Calculated properties

PBE0-D3(BJ)/SMD//B3LYP-D4 run on the aqueous cleavage of the Si-H bond of SiH-H on an edge of a ten-atom cage cut from silicon and capped with H, as on a (100) face (a cluster model of silicon) by HF, 3 further explicit waters, etchant at 1 mol/L, associative path (remark: this method missed its lab check; in ωB97M-V/SMD it lies below a neighboring minimum, so is no barrier from that side) finished: Gibbs energy of the first transition state relative to the separated reactants (Si-F forms and 2 H transfers, 25 °C) = 71.6 kJ/mol
ωB97M-V/SMD//B3LYP-D4 run on the aqueous cleavage of the Si-O bond of Si(OH)2F-OSiH3 (a cluster model of SiO2) by acid hydrolysis with H3O⁺, 1 further explicit water, etchant at 1 mol/L, associative path (remark: this method missed its lab check; in ωB97M-V/SMD it lies below a neighboring minimum, so is no barrier from that side; with so few waters the separated reactants lie too high, so the etchant seems too reactive) finished: Gibbs energy of the first transition state relative to the separated reactants (Si-O forms and H transfer, 25 °C) = 72.9 kJ/mol
ωB97M-V/SMD//B3LYP-D4 run on aqueous cleavage of the Ge-O bond of Ge(OH)3-OSiH3 (a cluster model of SiGe's oxide) by acetic acid, associative pathway, 3 additional explicit waters, etchant concentration 1 mol/L (remark: this method missed its lab check; in ωB97M-V/SMD it lies below a neighboring minimum, so is no barrier from that side) finished: Gibbs energy of the first transition state relative to the separated reactants (Ge-O forms and H transfer, 25 °C) = 37.3 kJ/mol
LC-ωPBE-D3(BJ)/SMD//B3LYP-D4 run on reaction of water with SiH2(SiH3)-F (a cluster model for silicon previously etched with a halogen) that breaks the Si-F bond in aqueous solution, associative pathway in pure water, 3 extra explicit H2O (remark: this method missed its lab check; no saddle was found, so a constrained structure stands in for it) finished: Gibbs energy of the first transition state relative to the separated reactants (Si-O forms, 25 °C) = 23.0 kJ/mol
ωB97M-V/C-PCM//B3LYP-D4 run on reaction of NH3 with SiH2(GeH3)–GeH3 (model compound for SiGe) that cleaves the Si–Ge linkage in aqueous solution, with 3 extra water molecules treated explicitly, 1 mol L⁻¹ etchant, direct pathway involving no adduct (remark: this method missed its lab check; no saddle was found, so a constrained structure stands in for it) finished: Gibbs energy of the first transition state relative to the separated reactants (Si-N forms and Si-Ge breaks, 25 °C) = 124.4 kJ/mol
DLPNO-CCSD(T)/CBS//B3LYP-D4 plus ωB97M-V/SMD solvation run on Ge–Si bond oxidation in GeH3-SiH3 (SiGe cluster model) by aqueous H2O2, 1 M etchant, +3 explicit H2O, multi-step oxidation (remark: this method missed its lab check; in ωB97M-V/SMD it lies below a neighboring minimum, so is no barrier from that side) finished: Gibbs energy of the first transition state relative to the separated reactants (Si-O forms and 2 H transfers, 25 °C) = 115.8 kJ/mol
ωB97M-V/C-PCM//B3LYP-D4 run on the aqueous cleavage of the Si-O bond of SiF3-OGe(OH)3 (a cluster model of SiGe's oxide) by H3PO4, 3 further explicit waters, etchant at 1 mol/L, associative path (remark: this method missed its lab check; in ωB97M-V/SMD it lies below a neighboring minimum, so is no barrier from that side) finished: Gibbs energy of the first transition state relative to the separated reactants (Si-O forms, 25 °C) = 9.9 kJ/mol, Gibbs energy of the fourth transition state relative to the separated reactants (H transfer, 25 °C) = 32.4 kJ/mol
PBE0-D3(BJ)/SMD//B3LYP-D4 run on the aqueous cleavage of the Si-N bond of SiF3-NH2 (a cluster model of silicon nitride) by water, 3 further explicit waters, in pure water, associative path (remark: this method missed its lab check; no saddle was found, so a constrained structure stands in for it) finished: Gibbs energy of the first transition state relative to the separated reactants (Si-O forms, 25 °C) = 22.1 kJ/mol